Computed values

When an O atom (bonded to 3 In at 2.10 to 2.23 Å) in amorphous mixed oxide of indium, gallium and zinc in the atomic proportions 2:1:1 (pristine, quenched model 6) is calculated with r2SCAN with semicore states (remark: such values missed their lab check; a learned potential made the glass), the quadrupole coupling C_Q of ¹⁷O is 3.44 MHz.

When an In atom (neighbours O at 2.02, 2.16, 2.19, 2.21 and 2.25 Å; nearest metal Ga at 2.96 Å; 2.54 Å from the defect) at an O vacancy (charge +2; the missing O was bonded to 3 In and 1 Ga; nearest metals In at 2.1 Å, In at 2.5 Å, In at 2.5 Å, Ga at 2.8 Å and Ga at 3.7 Å) in amorphous mixed oxide of indium, gallium and zinc in the atomic proportions 3:2:1 is calculated with r2SCAN ΔSCF (remark: not checked against measurements; a learned potential made the glass; without the cell's charged background, about 0.2 eV higher per unit of positive charge), the core-level In 3d binding-energy shift (relative to its element's mean in the defect-free film) is 0.19 eV.

We ran DFT-LDA on wurtzite-type Al$_{0.75}$Sc$_{0.25}$N containing Si at 6.25% of cation sites and charge-balancing cation vacancies at 2.08% of cation sites ((0001) film, -3% biaxial strain, one Al$_{32}$Sc$_{12}$Si$_3$N$_{48}$ SQS, single-domain) (remark: not checked against measurements) and found that its piezoelectric constant e33 is 1.58 C/m², its piezoelectric constant e31 is -0.76 C/m², its piezoelectric constant e15 is -0.57 C/m² and its piezoelectric constant e31,f of a clamped film is -1.44 C/m².

We ran HSE06-D3(BJ)//r2SCAN+rVV10 on tetrakis(dimethylamido)molybdenum adsorbed on amorphous SiO$_2$ with 4.1×10¹⁴ OH/cm² (in-plane cell area 1.45 nm²) (remark: not checked against measurements; one patch of a glass that a learned potential made; the slab has a lower form) and found that its molecular adsorption energy (negative if bound) is -1.42 eV.

We ran HSE on the nitrogen-on-oxygen substitutional defect in amorphous indium-gallium-zinc oxide (In:Ga:Zn molar ratio of 4:2:3) (averaged over sites) (remark: a learned potential made the glass; not checked against measurements, and a related check on crystals missed; the sites that gave a value needn't be typical) and found that its reaction energy of filling the O vacancy (negative if favourable) (from ½N2, charge +2 when empty and -1 when filled, Fermi level at the conduction band minimum) is 0.63 eV.

We ran r²SCAN on polar orthorhombic (Pca21) Hf$_{0.5}$Zr$_{0.5}$O$_2$ with Ga on 6.25% of the cation sites and compensating vacancies on 1.56% of the O sites ((111) film under +2% biaxial strain, one quasirandom Hf$_{15}$Zr$_{15}$Ga$_2$O$_{63}$ supercell, lowest of the unconstrained polarization-reversal paths found, 32 f.u. reversed) (remark: not checked against measurements; its saddle is one of uniform reversal) and found that its switching barrier is 23.3 meV per formula unit.

When the ligand transfer F* + NbCl5 → Cl* + NbFCl4, which hands Cl to a top Zn atom (originally bonded to 4 F and 1 O) on fluorinated wurtzite ZnO(10-10), with 11.9 F per nm² (1.34 nm² cell) is calculated with RPBE//r2SCAN+rVV10 (remark: r2SCAN+rVV10 missed its lab check on barriers; a higher saddle may lie on the way; a ligand has nearly transferred in the adsorbed state; a lower path may exist; much of the barrier may be the way back from a partly reacted state; the surface is metastable, as it has a lower form), the activation barrier (from the adsorbed state) is -0.04 eV.

We ran ωB97X-D3(BJ) on gaseous CdMe⁻ (singlet, anion of: methylcadmium) and found that its Cd-C distance is 2.348 Å.